Computed values

| crystal | symmetry | system | functional | result |
|---|---|---|---|---|
| Fe2 Mn5 Ni3(1 0 1) | P4/mmm | 11.2-Å-thick slab | DFT-HSE06 | calculated electronic band gap 0.00 eV |
| TiMnRuSn | F-43m | Zn substituting for Mn, 1 in 8 | DFT-PBEsol | a-axis lattice constant 6.164 angstrom; doped-site bond distance d_avg, averaged over the 8 nearest neighbours 2.716 angstrom; change in average atomic volume 0.877 % |
| Br4 Co3 Cr1 Te4 | P1 | - | PBEsol+DMFT | largest lasting magnetic moment of any d shell in the paramagnetic regime 3.527 μB; largest unscreened (instantaneous) d-shell local moment 3.715 μB |
| Mo1 Te2 | - | Cr_Mo in a sheet, site fraction 1/12 | DFT-HSE06 | electron affinity 3.83 eV |